First-principles data

Compound & Symmetry & Case & expt. & Functional & Remark & E$_{surf}$ [J/m²] \\
\hline
rock-salt sodium iodide & - & (110) facet, 6.8 Å film & - & r2SCAN meta-GGA & - & 0.26 \\
PdPb$_2$ & I4/mcm, no. 140 & (101) facet, 6.7 Å film & - & EAM (force field) & - & 0.60 \\
PtPdSi$_2$ & Pmn2$_1$, no. 31 & (100) facet, 5.3 Å film & - & DFT (PBEsol) & - & 1.66 \\
Ni$_2$GeSi & Pmc2$_1$, no. 26 & (010) facet, 5.7 Å film & - & r2SCAN+rVV10 & doubtful: it includes the strain energy of another functional's geometry & 2.34 \\
Mg$_5$S$_4$Te & I$\bar{4}$m2, no. 119 & (100) facet, 6.2 Å film & - & SevenNet-l3i5+D3(BJ) (machine-learned potential) & - & 0.73 \\
FeSi-type osmium monosilicide & - & (001) facet, 9.6 Å film & - & DFT (PBEsol) & doubtful: it includes the strain energy of another functional's geometry & 2.99 \\
W$_2$Mo & I4/mmm, no. 139 & (001) facet, 9.4 Å film & - & r2SCAN meta-GGA & doubtful: it includes the strain energy of another functional's geometry & 4.34 \\
Ni & Fm-3m & (001) surface, 8.7 Å film & Ni (Fm-3m): mean surface energy = 1.73 J/m² & PET-OMat-S (machine-learned potential) & - & 2.44 \\
TiTaC$_2$ & R$\bar{3}$m, no. 166 & (10$\bar{1}$0) facet, 5.4 Å film & - & DFT (PBEsol) & - & 4.19 \\
BaZrGe$_2$ & Pmn2$_1$, no. 31 & (100) facet, 3.9 Å film & - & DFT (PBE) & doubtful: it includes the strain energy of another functional's geometry & 0.62 \\
Ta3CN2 & Ama2 & (010) surface, 9.1 Å film & - & PET-OMat-S (machine-learned potential) & - & 3.00 \\
CsCNO & Pnma, no. 62 & (100) facet, 7.8 Å film & - & DFT (PBEsol) & - & 0.09 \\
α-Sr2VO4 & I4/mmm & (001) surface, 18.9 Å film & - & r2SCAN+rVV10 & doubtful: it includes the strain energy of another functional's geometry & 0.88 \\
β-germanium nitride & - & (0001) facet, 4.7 Å film & - & PET-OMat-S (machine-learned potential) & - & 2.00 \\
B20 CoSi & P213 & (001) surface, 11.0 Å film & - & MACE-MPA-0+D3(BJ) (machine-learned potential) & - & 2.85 \\
MnVO$_4$ & Cmmm, no. 65 & (100) facet, 12.6 Å film & - & DFT (PBEsol) & - & 0.76 \\
Cu$_4$Al & R$\bar{3}$m, no. 166 & (10$\bar{1}$1) facet, 9.2 Å film & - & PET-OMat-S (machine-learned potential) & - & 1.26 \\
W$_4$Mo$_3$ & I4/mmm, no. 139 & (110) facet, 6.7 Å film & - & DFT (PBEsol) & - & 3.50 \\
A-type scandium oxide & - & (0001) facet, 11.1 Å film & - & rigid-ion Morse (force field) & - & 0.53 \\
face-centered cubic lithium & - & (001) facet, 6.5 Å film & - & WC & doubtful: it includes the strain energy of another functional's geometry & 0.50 \\
CdAl & R$\bar{3}$m, no. 166 & (10$\bar{1}$0) facet, 6.0 Å film & - & PBEsol+D3(BJ) & doubtful: it includes the strain energy of another functional's geometry & 1.15 \\
NiZrP$_2$ & P4/nmm, no. 129 & (100) facet, 7.2 Å film & - & DFT (PBE) & - & 1.56 \\
alpha-lithium gallate & - & (11$\bar{2}$0) facet, 8.7 Å film & - & DFT (PBEsol) & doubtful: it includes the strain energy of another functional's geometry & 1.90 \\
NaZnSb (sodium zinc antimonide) & P4/nmm, no. 129 & (100) facet, 11.0 Å film & - & r2SCAN meta-GGA & - & 0.42 \\
VMn & Pm$\bar{3}$m, no. 221 & (110) facet, 15.9 Å film & - & DFT (PBEsol) & doubtful: it includes the strain energy of another functional's geometry & 3.46 \\
GaAl$_4$Sb$_5$ & R3m, no. 160 & (11$\bar{2}$0) facet, 8.8 Å film & - & PET-MAD-S 1.6+D3(BJ) (machine-learned potential) & - & 0.77 \\
zinc-blende boron phosphide & F$\bar{4}$3m, no. 216 & (110) facet, 8.0 Å film & - & SevenNet-l3i5 (machine-learned potential) & - & 1.58 \\
C54-titanium disilicide & - & (100) facet, 4.8 Å film & - & DFT-LDA & doubtful: it includes the strain energy of another functional's geometry & 2.24 \\
Co & Fm-3m & (111) surface, 10.2 Å film & Co (Fm-3m): mean surface energy = 2.282 J/m² (high temperature, near melting point) & SevenNet-l3i5 (machine-learned potential) & - & 2.00 \\
beta-mercury sulfide & F$\bar{4}$3m, no. 216 & (110) facet, 6.3 Å film & - & Stillinger-Weber (force field) & - & 0.66 \\
rutile-type silica & - & (110) facet, 9.0 Å film & SiO2 (phase not stated): mean surface energy = 0.2577 J/m² (powder, filler surface in air, sum of dispersion and polar components, gravimetric wetting measurement) & MACE-MPA-0 (machine-learned potential) & - & 1.11 \\
KTiSe2 & R3m & (11-20) surface, 7.5 Å film & - & DFT (PBEsol) & - & 0.30 \\